First-principles data

Compound; Case; Theory; Remark; Hf 4f7/2 chemical shift referenced to the substrate's own Hf 4f7/2 line [eV]
clean (001)-oriented monoclinic HfO₂ surface; "surface Hf atom (bonded to 6 O; 0.9 Å below the adsorbate-free surface's top heavy atom) beside reacted H2O2 (split into HO2 (on Hf) and H (on O)), surface coverage 0.95 nm⁻²"; PBEsol ΔSCF on r2SCAN+rVV10 geometries; "its lab check passed, but had no case like this; the surface is metastable, as it has a lower form; other products may be lower; less sure for a transition metal in a compound"; 0.07